Computed values

Compound & System & Method & Remark & ⟨M–O⟩ bond length of 2-coordinated O at the higher-vacuum-level termination [Å] & ⟨q$_{Bader}$⟩ of O bound to 2 cations at the higher-E$_{vac}$ surface [e] & ⟨M–O⟩ bond length of 3-coordinated O at the higher-vacuum-level termination [Å] & ⟨q$_{Bader}$⟩ of O bound to 3 cations at the higher-E$_{vac}$ surface [e] & ⟨M–O⟩ bond length of 4-coordinated O at the higher-vacuum-level termination [Å] & ⟨q$_{Bader}$⟩ of O bound to 4 cations at the higher-E$_{vac}$ surface [e] \\
\hline
isolated slab with 5 metal-atom layers built from bulk antipolar Pbca Hf$_{0.5}$Zr$_{0.5}$O$_{2}$ in the (211) orientation & indexed on a 10.0 × 5.2 × 5.1 Å cell, Hf and Zr in alternate planes, with 4 × (O replaced by NH) on each face per 90 Å² cell & r2SCAN+rVV10 & not checked against measurements; sensitive to the arrangement of H & 2.01 & -1.28 & 2.15 & -1.34 & 2.18 & -1.35 \\